| formula | space group | system | theory | remark | result |
|---|---|---|---|---|---|
| indium zinc oxide (amorphous, 1 In per 3 Zn) | - | Zn atom (bonded to 4 O; 2.40 Å from the defect) at interstitial H (charge +1; as a hydroxyl; nearest metals Zn at 2.4 Å, In at 2.5 Å, Zn at 2.5 Å, In at 2.6 Å and Zn at 3.0 Å) | DFT-r2SCAN | such values missed their lab check; a learned potential made the glass | ⁶⁷Zn quadrupole coupling C_Q (eQV_zz/h) -29.7 MHz; electric-field-gradient (EFG) asymmetry η 0.22 |
| NbF5 adsorbed on Si-terminated NbSi2(10-12) precovered with 9.8 H per nm² | - | 1.53 nm² cell | rev-vdW-DF2 | this method missed its lab check on clean surfaces; it may split as it lands; a ligand has nearly left the adsorbed molecule; it binds differently on the clean surface | ΔE_ads relative to the clean surface (positive = weaker adsorption) 0.17 eV |
| Sc-Al compound ScAl | Pm-3m, cubic | vacancy-mediated migration of Pd, replacing aluminum, with an aluminum-site vacancy as its partner | RPBE on r2SCAN geometries | not checked against measurements; the whole cell distorts, so it may depend on the cell's size; an upper bound; activation energies built on it missed their lab check | migration barrier in all three dimensions 2.45 eV; E_saddle,max (solute hops) − E_min (solute–vacancy pair) 2.17 eV |
| reaction Ti(CH3CH(CH3)O)2* → Ti(CH3CH(CH3)O)* + CH3CH(CH3)O* on Si/Ti-terminated Ti5Si3(0001) | - | - | RPBE//rev-vdW-DF2 | the program warned about an electronic state; the saddle has no imaginary mode on a rigid slab | activation energy (E_a) relative to the adsorbed reactant state 0.78 eV |
| 4H-SiC | - | F-Be pair (F_i–Be_Si), 4H polytype, charge -1, on the Si site with 4 C at 1.89 to 1.90 Å, atom: Be with 1 F at 1.54 Å and 3 C at 1.80 to 1.87 Å, part of the defect | r2SCAN ΔSCF | such values missed their lab check, which had only other elements; functionals differ on Be's initial-state shifts | Be 1s initial-state CLS vs. Be_Si (q = -2) 0.75 eV; core-hole screening contribution to the Be 1s binding-energy shift with respect to substitutional Be_Si with charge -2 0.33 eV |
| α-quartz SiO2 | - | vacancy-S pair (V_Si–S_O), charge +1, spin 1/2, about C1 symmetry, nucleus: O with 2 Si at 1.61 to 1.62 Å, 3.5 Å from the atom with the most spin | DFT-HSE06 | this charge is never the stable one | a_iso(¹⁷O) -6.50 MHz; axial component of the ¹⁷O hyperfine tensor, (A∥ − A_iso)/2 -0.90 MHz; ¹⁷O quadrupolar coupling constant C_Q -5.45 MHz; EFG asymmetry (V_xx − V_yy)/V_zz 0.23; Voronoi spin population of the atom 0.012 electrons; s contribution to the site's PAW-sphere spin magnetisation 0.001 electrons |
| In-La codoped zincblende AlN with 12.5% and 12.5% of the cations replaced, respectively | - | zero stress, one Al36In6La6N48 special quasirandom structure (SQS) | DFT-PBEsol | not checked against measurements | a-axis lattice parameter 4.589 Å |
| wurtzite AlN | P6_3mc, hexagonal | vacancy-Ge pair (V_N–Ge_Al), charge -1, spin 1/2, about Cs symmetry, nucleus: Al with 4 N at 1.89 to 1.90 Å, 3.27 Å from the atom with the most spin, mean of 2 alike | PBEsol on HSE06 geometries | this charge is never the stable one | Voronoi spin population of the atom 0.007 electrons |
| wurtzite GaN | - | Zn-As pair (Zn_Ga–As_N), charge 0, spin 1/2, about Cs symmetry, nucleus: Ga with 3 N at 1.92 to 1.93 Å and 1 As at 2.29 Å, 2.29 Å from the atom with the most spin | r2SCAN on HSE06 geometries | the isotropic part lacks core polarization; in a test radical the isotropic part was over 25% off the all-electron value | gallium-69 contact hyperfine constant -41.1 MHz; dipolar hyperfine coupling T(⁶⁹Ga) (A∥ = A_iso + 2T) 2.89 MHz |
| Ni3Si | Pm-3m | Pd on Ni's site | PBEsol on r2SCAN geometries | not checked against measurements | Pd impurity formation energy, referenced to bulk Pd and bulk Ni 0.43 eV |
| gas-phase silylation reaction YCl3 + Si2Cl6 → Y(SiCl3)Cl2 + SiCl4 | - | - | CCSD(T)//ωB97X-D3(BJ) | not checked against measurements; a species has a lower isomer; an atom bridges the metal and another atom in the product | Δ_rH(298 K) 57.3 kJ mol⁻¹ |
| indium zinc oxide (amorphous, 1 In per 5 Zn) | - | In atom (bonded to 6 O; 3.59 Å from the defect) at an O vacancy (charge +2; the missing O was bonded to 4 Zn; nearest metals Zn at 2.2 Å, Zn at 2.2 Å, Zn at 2.3 Å, Zn at 2.6 Å and In at 2.9 Å) | LAK on r2SCAN geometries | such values missed their lab check, which had only other elements; a learned potential made the glass | ¹¹⁵In nuclear quadrupole coupling constant (C_Q) -111 MHz |
| bare (0001)-oriented β-Si3N4 surface | - | C atom (in C5MoO5; bonded to O and Mo, and to N of the surface; C-O 1.35 Å, C-Mo 2.46 Å, C-surface N 1.33 Å) of reacted Mo(CO)6 (split into C5MoO5 (on N and Si) and CO (on N and Si)), adsorption density 0.67 nm⁻² | r2SCAN ΔSCF on r2SCAN+rVV10 geometries | its lab check passed, but had no case like this; the surface is metastable, as it has a lower form; other products may be lower; less sure, as electrons probably drifted into a level that the hole pulls down | E_B(C 1s) (adsorbate-free surface E_vac = 0, calibrated to one experimental line) 292.38 eV |
| gaseous Si(iPr)Cl3 | - | name: trichloro(isopropyl)silane | G0W0@ωB97X-D3(BJ)//ωB97X-D3(BJ) | - | binding energy of occupied level 7 counted down from the HOMO, degenerate levels counted once 13.3 eV; binding energy of occupied level 8 counted down from the HOMO, degenerate levels counted once 14.2 eV; binding energy of occupied level 9 counted down from the HOMO, degenerate levels counted once 14.6 eV; binding energy of occupied level 10 counted down from the HOMO, degenerate levels counted once 15.0 eV; binding energy of occupied level 11 counted down from the HOMO, degenerate levels counted once 15.6 eV; binding energy of occupied level 12 counted down from the HOMO, degenerate levels counted once 16.1 eV |
| CH3CH2OH* → CH2CH2OH* + H* on Ru(0001) precovered with 9.8 O/nm² | - | in-plane cell area 1.02 nm² | harmonic transition-state theory on rev-vdW-DF2 | this method missed its lab check on clean surfaces' barriers | log10 of the forward rate coefficient in s⁻¹ at 200 °C 3.0; log10 of the forward rate coefficient in s⁻¹ at 300 °C 4.5; log10 of the forward rate coefficient in s⁻¹ at 400 °C 5.6; log10 of the site-normalized backward rate constant in s⁻¹ at unit coverages, 300 °C 10.5 |
| near-interface C_O plus H in an a-SiO2/a-InGaZnO4 stack | - | 4.0 Å from interface 1 on the amorphous InGaZnO4 side | DFT-r2SCAN | one site in one model; one charge is only metastable; the glass itself may hold the carrier; the passivant doesn't stay bonded at the defect; includes a wider rearrangement of the stack; an unsure charge correction; its depth differs with its charge; the same calculation in HSE06 missed its lab check | Fermi level above the amorphous InGaZnO4 VBM at which charge states +7 and +5 have equal formation energy 1.54 eV; Fermi level above the amorphous InGaZnO4 VBM at which charge states +6 and +5 have equal formation energy -0.08 eV |
| bare a-Al2O3 | - | one impact of a neutral 35 eV Ar atom, incident along the normal, aimed at a point 0.1 Å from the middle of the widest gap between the top atoms, trajectory axis 0.60 Å from O sitting 1.6 Å below the top and 1.78 Å from Al sitting 1.7 Å below the top, slab temperature 0 K, at maximum force on the projectile | DFT-r2SCAN | not checked against measurements; one trajectory, not a mean; a learned potential made the glass | potential energy U, with U = 0 for the slab at rest and the projectile infinitely far away 10.85 eV |
| third intermediate in the aqueous cleavage of the Si-N bond of Si(OPO(OH)2)(OH)2-NHSiH3 (a cluster model of nitride in phosphoric acid) by HF with H3PO4 | - | 3 further explicit waters, etchant at 1 mol/L, its parts already together, associative path; at this point: adduct | ωB97M-V/SMD//B3LYP-D4 | - | Si-N WBO (bond to leaving group) 0.43; q_IAO(central Si) 1.91 e; IAO charge on the leaving N -0.94 e; Si-F Wiberg bond order (new bond) 0.50 |
| Si2H6 adsorbed on Si(111), with one CH3 on each top Si atom | - | coverage 0.87 per nm², intact | r2SCAN+rVV10 | some Bader basins are ill defined | q_ads (Bader, net) 0.00 e |
| indium gallium oxide (amorphous, 2 In per 1 Ga) | - | O atom (bonded to 2 In and 2 Ga; 2.63 Å from the defect) at an O vacancy holding one H (charge -1; as H on metal; the missing O was bonded to 2 In and 1 Ga; nearest metals Ga at 1.8 Å, In at 2.0 Å, In at 2.4 Å, In at 3.4 Å and In at 3.5 Å) | DFT-r2SCAN | such values missed their lab check; a learned potential made the glass; it may ionize in a larger cell; metals trap two of the electrons, and in HSE06 such forms are almost never as stable as charge +1; includes a lasting rearrangement of the glass | ¹⁷O quadrupolar coupling constant C_Q 1.87 MHz; electric-field-gradient (EFG) asymmetry η 0.85 |
| one Sn atom on free-standing monolayer 1H-MoSe2 with O in place of one Se of the upper face | - | where it lands from above, in a periodic sheet of 81 atoms | r2SCAN+rVV10 | - | energy of the highest occupied state referenced to the atom-side vacuum level -4.30 eV; LUMO energy referenced to vacuum at the atom-bearing face -4.01 eV |
| Ta(CH3)3(NH)Cl2* → Ta(CH3)2(NH)Cl2* + CH3* on TaN(10-11) (ε phase, N-term.) | - | - | harmonic transition-state theory on optB88-vdW//rev-vdW-DF2 | the same calculation in rev-vdW-DF2 missed its lab check on barriers | log10 of the forward rate coefficient in s⁻¹ at 200 °C 11.5; log10 of the forward rate coefficient in s⁻¹ at 300 °C 11.7; log10 of the forward rate coefficient in s⁻¹ at 400 °C 11.8; log10 of the site-normalized backward rate constant in s⁻¹ at unit coverages, 300 °C -5.2 |
| a regular Si-O bond near the interface of nitrided SiO2 on Si0.75Ge0.25(110) strained to Si | - | 0.0 Å into the amorphous SiO2 from interface 1, total charge 0, reaction: among the atoms of Si-O + H2, a step that breaks H-H and forms Si-H and O-H | r2SCAN+rVV10 | one path at one site in one model; not checked against measurements | ΔE = E_final − E_initial 1.23 eV |
| amorphous In-Ga oxide (In:Ga = 1:5) | - | O atom (bonded to 1 In and 2 Ga at 1.84 to 2.25 Å), defect-free, quenched sample 5 | DFT-r2SCAN | such values missed their lab check; a learned potential made the glass | ¹⁷O quadrupolar coupling constant C_Q 5.72 MHz; electric-field-gradient (EFG) asymmetry η 0.52 |